First-principles data

At the LAK on r2SCAN geometries level, a Zn atom (bonded to 4 O; 1.99 Å from the defect) at an O vacancy (charge +2; the missing O was bonded to 2 In and 1 Zn; nearest metals Zn at 2.0 Å, In at 2.1 Å, In at 2.3 Å, Zn at 2.7 Å and Zn at 3.1 Å) in amorphous-phase InGaZnO4 (remark: such values missed their lab check; a learned potential made the glass) shows a C_Q (e²qQ/h) of ⁶⁷Zn of 25.6 MHz.